Q: What does GGA-PBEsol give for Ir/Rh(111) (single adatom) (remark: functionals disagree on its spin)?
A: The shortest distance to an Rh atom at the most stable adsorption site is 2.41 Å, the adsorption height at the most stable site, measured from the clean surface's topmost atom is 1.79 Å, the Bader charge in the ground-state adsorption site is -0.11 e, the adatom local spin magnetic moment, magnitude, by Hirshfeld analysis at the energetically most favourable site is 0.00 μB and the energy of the hcp hollow relative to the fcc hollow is -0.029 eV.